Simulation summary

a free-standing (011) film of 8 cation layers cut from monoclinic (P21/c) Hf0.5Zr0.5O2, Hf and Zr in alternate planes, with 1 HCl taken up on each face per 38 Å² cell; r²SCAN+rVV10 (remark: not checked against measurements; sensitive to the arrangement of H); effective coordination number in cation layer 7, counted from the surface with the higher vacuum level: 6.7; effective coordination number in cation layer 8, counted from the surface with the higher vacuum level: 5.9
a free-standing (112) film of 8 cation layers cut from tetragonal (P42/nmc) HfO2, indexed on a 3.6 × 3.6 × 5.2 Å cell, with 3 HCl taken up on each face per 36 Å² cell; r²SCAN+rVV10 (remark: not checked against measurements; it may have no barrier to the lower form; sensitive to the arrangement of H; only metastable); effective coordination number in cation layer 7, counted from the surface with the higher vacuum level: 6.7; effective coordination number in cation layer 8, counted from the surface with the higher vacuum level: 6.3